HSE06 run on K3NaFeCl6 (R-3c), Cs substituting for K, 1 in 12 (remark: doubtful: the cells may differ in a second way, such as a distortion that only some of them made, so their differences needn't come from the stated change) finished: calculated largest energy gap near the Fermi level = 3.879 eV, calculated gap between the highest occupied and lowest unoccupied levels = 3.879 eV
PET-OMat-S (machine-learned potential) run on orthorhombic NiHf2C (Cmcm) finished: lowest optical-branch frequency at the BZ center (negative for an imaginary mode) = 69.04 cm^-1